{"compound": "tetragonal LaPtSi3", "space_group": "#107", "system": "element: Pt", "method": "r²SCAN", "mean screening shift of Pt 4f7/2 [eV]": 0.78}